Calculated properties

1. LaHf2Co9 [R-3m]: r2SCAN unsigned on-site spin magnetic moment (La, w/ SOC) 0.22 Bohr magnetons, unsigned on-site spin magnetic moment (Hf, w/ SOC) 0.35 Bohr magnetons, total spin magnetic moment with spin-orbit coupling 11.62 μB per formula unit
2. Fe3Pt13 [Amm2]: r2SCAN unsigned on-site spin magnetic moment (Fe, w/ SOC) 3.43 Bohr magnetons, total spin magnetic moment with spin-orbit coupling 14.17 μB per formula unit
3. Cs2Na2NpTe4 [C2/m]: r²SCAN+rVV10 unsigned on-site spin magnetic moment (Np, w/ SOC) 3.16 Bohr magnetons
4. Lu6NpO12 [R-3]: r2SCAN unsigned on-site spin magnetic moment (Np, w/ SOC) 0.94 Bohr magnetons, total spin magnetic moment with spin-orbit coupling 0.94 μB per formula unit
5. Ti2V2Ir [I4/mmm]: r2SCAN unsigned on-site spin magnetic moment (V, w/ SOC) 0.87 Bohr magnetons
6. Fe3Rh12Ir [P4/mmm]: r2SCAN unsigned on-site spin magnetic moment (Fe, w/ SOC) 3.38 Bohr magnetons, total spin magnetic moment with spin-orbit coupling 4.11 μB per formula unit
7. FePt5 [Amm2]: r2SCAN unsigned on-site spin magnetic moment (Fe, w/ SOC) 3.46 Bohr magnetons, unsigned on-site spin magnetic moment (Pt, w/ SOC) 0.31 Bohr magnetons, total spin magnetic moment with spin-orbit coupling 4.86 μB per formula unit
8. MnAg3Au12 [P4/mmm]: r2SCAN unsigned on-site spin magnetic moment (Mn, w/ SOC) 4.37 Bohr magnetons
9. Cs2Pu3O8(SeO3)2 [P-1]: r2SCAN unsigned on-site spin magnetic moment (Pu, w/ SOC) 1.55 Bohr magnetons, total spin magnetic moment with spin-orbit coupling 5.62 μB per formula unit
10. HgPtAsO6 [P-31c]: r2SCAN unsigned on-site spin magnetic moment (Pt, w/ SOC) 0.19 Bohr magnetons, total spin magnetic moment with spin-orbit coupling 0.73 μB per formula unit
11. Tl2AgCeCl6 [P21/c]: r²SCAN+U unsigned on-site spin magnetic moment (Ce, w/ SOC) 0.98 Bohr magnetons, total spin magnetic moment with spin-orbit coupling 0.99 μB per formula unit
12. CrAu3 [Pmmn]: r2SCAN unsigned on-site spin magnetic moment (Cr, w/ SOC) 3.78 Bohr magnetons